First-principles data

With PBEsol, we obtain for ScGaAl2N4 [Cm, no. 8] a transverse wave speed c_T in a polycrystalline solid of 4.433 km s⁻¹ and a θ_D from the mean sound velocity of 651.8 K.
Calculations on a 2D slab of TiSeTe (lattice parameters set to MoSeTe values) with PBEsol yield a density of states N(E) averaged over approximately E_F ± 0.2 eV of 0.783 states/eV per atom.
With PET-OMAD-S (machine-learned potential), we obtain for SrAuBi [P63/mmc, no. 194] a formation energy from the elements of -0.7 eV per atom.
Calculations on LiGaS2 [R-3m, no. 166] with PBEsol yield a hole effective mass m_h* harmonically averaged over directions of 0.560 mₑ.
Calculations on ScLuO3 [P3m1, no. 156] (ε_biax = +0.8% in the (0001) plane) with PBEsol yield a cell parameter a of 3.481 Å, a lattice parameter c of 5.539 Å, a mass density of 7.656 g/cm3, an average nearest-neighbor distance ⟨d_NN⟩ of 2.143 Å, a shortest bond length from O to its first coordination sphere of 2.057 Å and a distance from oxygen to the furthest atom in its first coordination sphere of 2.826 Å.
With r2SCAN0, we obtain for cubic CaSnO3 (lattice parameters set to PbSnO3 values) a calculated E_g (direct) of 5.228 eV.
Calculations on Sc2Ga2AlN5 [R3m, no. 160] with PBEsol yield a formation energy from the elements of -1.1 eV per atom.
Calculations on ordered Sc0.5In0.5N [R-3m, no. 166] (+3.6% equibiaxial strain in (0001), other strain components zero) with PET-OMat-S (machine-learned potential) (remark: without LO-TO splitting) yield a highest phonon wavenumber at q = 0 (without LO–TO splitting) of 502 1/cm.
With rev-vdW-DF2, we obtain for CuNb2MoCo8 [P-4m2] a net spin moment of 0.5 Bohr magnetons per atom.
Calculations on Li2Ni3O3F2 [I4/mmm, no. 139] with PBE+U yield a largest single-site spin moment (m_max) of 1.750 μB.
Calculations on MgGeN2 [R3m, no. 160] (ε_biax = +1.6% in the (0001) plane) with PBEsol yield an E_strained − E_unstrained of 5.910 meV per atom and an average in-plane stress (σ_xx + σ_yy)/2 (tensile > 0) of 4.947 GPa.
Calculations on PbZrO3 [Pm-3m, no. 221] with PBE yield an electron band mass of 0.28 mₑ.
With optB88-vdW, we obtain for HfMoTi2O8 [Cmmm] (remark: doubtful: it includes the strain energy of another functional's geometry) a formation energy from the elements of -3.2 eV per atom.
With PBEsol, we obtain for Mn4Co4CN [P4/mmm] (at 1.5 GPa) (remark: doubtful) an electronic density of states at the Fermi level N(E_F) of 1.190 states/eV per atom and a spin polarisation near the Fermi level of -22.17 %.
With LDA, we obtain for MnNi [P-6m2, no. 187] (remark: not the ground state; doubtful) a density of states N(E) averaged over approximately E_F ± 0.2 eV of 1.448 states/eV per atom and a mean Fermi velocity ⟨v_F⟩ of 2.778 10⁵ m/s.
With r2SCAN+SOC, we obtain for Hf2W5N7 [C2/m, no. 12] a calculated band-gap energy of 0.0 eV.